DFT results

Formula, Symmetry, experimental value, Functional, Theoretical band gap [eV]
C4H12F6N10Si, "P-1, triclinic", -, HSE06, 5.46
GeTe2, "I-42d, tetragonal", "GeTe2 (phase not stated): optical gap 0.82 eV (film, annealed at 100 °C, partly crystallised, Tauc plot)", GW (G0W0@r2SCAN), 0.96